Relaxed structures from a DFT study of a free-standing 0.81 nm thick (112) film of Pt2Si (I4/mmm); 4 atomic layers

They can include metastable forms, forms that only their symmetry keeps from distorting, and reference structures, such as a clean host or a free molecule. Many lattices were held, and may come from another functional.

A film (8 Pt and 4 Si atoms), relaxed in PBEsol:
12
Lattice="4.0832 0 0 0 5.5815 0 0 0 21.1" pbc="T T F"
Si 2.243 2.791 7.507
Pt 0.202 1.441 7.629
Pt 0.202 4.14 7.629
Si 0.202 0 9.532
Pt 2.243 1.391 9.569
Pt 2.243 4.191 9.569
Pt 0.201 1.4 11.531
Pt 0.201 4.181 11.531
Si 2.242 2.791 11.568
Pt 2.242 1.349 13.471
Pt 2.242 4.232 13.471
Si 0.201 0 13.593

A film (8 Pt and 4 Si atoms), relaxed in r2SCAN:
12
Lattice="4.0832 0 0 0 5.5815 0 0 0 21.1" pbc="T T F"
Si 2.243 2.791 7.493
Pt 0.202 1.439 7.6
Pt 0.202 4.142 7.6
Si 0.201 0 9.52
Pt 2.243 1.39 9.562
Pt 2.243 4.191 9.562
Pt 0.201 1.4 11.538
Pt 0.201 4.181 11.538
Si 2.243 2.791 11.58
Pt 2.243 1.351 13.5
Pt 2.243 4.23 13.5
Si 0.201 0 13.607
